First-principles data

Σ17 (530)[001] symmetric tilt grain boundary in CsCl-type NiAl by r2SCAN meta-GGA → shortest Al-Al distance 2.60 Å, shortest Al-Ni distance 2.35 Å, shortest Ni-Ni distance 2.38 Å
Σ27 (552)[1-10] symmetric tilt grain boundary in CsCl-type RuAl by r2SCAN meta-GGA → shortest Al-Al distance 2.52 Å, shortest Al-Ru distance 2.32 Å, shortest Ru-Ru distance 2.44 Å
Σ25 (430)[001] symmetric tilt grain boundary in CsCl-type IrAl by r2SCAN meta-GGA (remark: a lower structure may exist) → shortest Al-Al distance 2.50 Å, shortest Al-Ir distance 2.45 Å, shortest Ir-Ir distance 2.68 Å
Σ9 (552)/(-1-12)[1-10] asymmetric tilt grain boundary in CsCl-type RhAl by r2SCAN meta-GGA → shortest Al-Al distance 2.63 Å, shortest Al-Rh distance 2.29 Å, shortest Rh-Rh distance 2.75 Å
Σ85 (760)[001] symmetric tilt grain boundary in fcc Al by r2SCAN meta-GGA → shortest Al-Al distance 2.54 Å